{"formula": "low-density amorphous InGaZnO4 (5.53 g/cm³)", "case": "Zn atom (bonded to 5 O; 2.72 Å from the defect) at interstitial H (charge -1; as H on metal; nearest metals Zn at 1.7 Å, Zn at 1.9 Å, Zn at 2.1 Å, Ga at 2.7 Å and Zn at 2.7 Å)", "xc": "DFT-r2SCAN", "remark": "such values missed their lab check; a learned potential made the glass; usually not the lowest form at this charge", "⁶⁷Zn quadrupole coupling constant (C_Q) [MHz]": -20.4, "quadrupolar asymmetry parameter η_Q": 0.81}